Calculated properties

Q: What does transition-state theory with Eckart tunneling on r2SCAN-D4//ωB97X-D3(BJ) give for the protolysis reaction In(CH₃)₃(g) + (CH₃)₃CNH₂(g) → In((CH₃)₃CNH)(CH₃)₂(g) + CH₄(g) (remark: the same calculation in ωB97M-V missed its lab check on rates)?
A: The log10 of the high-pressure-limit rate constant (cm³ molecule⁻¹ s⁻¹) at 100 °C is -21.7, the log10 of the high-pressure-limit rate constant (cm³ molecule⁻¹ s⁻¹) at 200 °C is -20.6, the log10 of the high-pressure-limit rate constant (cm³ molecule⁻¹ s⁻¹) at 300 °C is -19.7 and the log10 of the high-pressure-limit rate constant (cm³ molecule⁻¹ s⁻¹) at 400 °C is -19.1.

Q: What does rev-vdW-DF2 give for Co(CO)4 adsorbed on Co/Si-terminated CoSi(100) precovered with 5.1 CH3 per nm² (1.17 nm² cell) (remark: a pose with a barely broken bond is lower; an adsorbed state may be short-lived; it may split as it lands)?
A: The nearest surface Si distance from adsorbate Co is 2.37 Å, the shortest adsorbate-surface Co-Co bond length is 2.60 Å, the nearest surface Co distance from adsorbate C is 1.81 Å, the longest intra-adsorbate Co-C bond length is 2.06 Å and the longest intra-adsorbate C-O bond length is 1.18 Å.

Q: What does r2SCAN+rVV10 give for a surface Zn atom (bonded to 3 O, and to O of the adsorbate; 1.3 Å below the adsorbate-free surface's top heavy atom) beside the adsorbed product of the step O-SnMe3* + H2O → O-SnMe2(OH)* + CH4 (earlier: SnMe4 binds at O-H and loses Me as CH4) on hydroxylated w-ZnO(0001) with a bridging OH coverage of 5.6 nm⁻² (surface coverage 0.92 nm⁻²) (remark: the slab has an unscreened polarization field; the product may have lower forms)?
A: The d_min(Zn–O) is 1.95 Å, the longest Zn–O bond length is 1.97 Å and the length of the Zn-O bond to the adsorbed species is 2.03 Å.

Task: estimate the RPBE//rev-vdW-DF2 result for the reaction HCOOH* → COOH* + H* on Ru(0001) precovered with 2.5 acac per nm² (1.59 nm² cell, acac: acetylacetonate) (remark: not checked against measurements).
Answer: reaction energy at infinite separation of the adsorbed species -1.52 eV

Task: estimate the DD-r2SCAN result for the B-S pair (BSi–SSi) in diamond cubic Si [Fd3̄m, no. 227] (most favourable atomic arrangement for each defect charge).
Answer: V_rel (q = +1, E_F = VBM) -11.3 Å³, relaxation volume (charge state +1, electron reservoir at the CBM) -14.0 Å³, rate of change of the formation energy with equibiaxial tensile strain in (001), charge +1, Fermi level at the top of the valence band 88 meV/%, strain sensitivity of the defect formation energy under [110] uniaxial tensile stress, signed minimum over orientations (q = +1, Fermi level at VBM) 1 meV/% and max ∂E_form/∂ε for [110] uniaxial stress, tension positive, maximum taken over orientations, charge state q = +1, ε_F = VBM 81 meV/%

Q: What does r2SCAN ΔSCF on r2SCAN+rVV10 geometries give for a Si atom (in Cl3Si; bonded to 3 Cl, and to O of the surface) of reacted SiCl4 (split into Cl3Si (on O) and Cl (on In)) on bare bixbyite In2O3(111) (coverage 0.56 per nm²) (remark: not checked against measurements; other products may be lower)?
A: The XPS chemical shift of Si 2p3/2 vs. Si bonded to 4 Cl in SiCl₄(g) is -1.37 eV, the Si 2p3/2 BE shift, initial-state part (reference: Si bonded to 4 Cl in gas-phase SiCl₄) is -0.34 eV and the Si 2p3/2 BE shift due to final-state effects, referenced to Si with 4 bonded Cl neighbors in SiCl₄ vapor is -1.03 eV.

Q: What does r2SCAN+rVV10 on rev-vdW-DF2 geometries give for an ordered monolayer of C6H6O (R-OH → RO* + H*, R = phenyl, H* on a surface anion) on bare RuO2(110) (3.4 molecules per nm², 2 per cell) (remark: not checked against measurements; r2SCAN+rVV10's magnetism here may be an artefact)?
A: The bare-surface work function Φ_0 is 5.62 eV.

Q: What does ωB97M-V/SMD//B3LYP-D4 give for hydrolytic cleavage of the germanium–silicon bond of the SiGe model compound GeH₂(OH)-SiH₃ facilitated by aqueous NH₃ (explicit solvation by 3 further H2O, 1 mol dm⁻³ etchant, associative mechanism as an alternative to the lowest route found) (remark: this method missed its lab check; ωB97M-V's barriers for Ge and SiGe are far above those from measured etch rates)?
A: The Gibbs energy of activation at 25 °C taken as the largest increase from the reactants or any preceding minimum is 126.0 kJ mol⁻¹.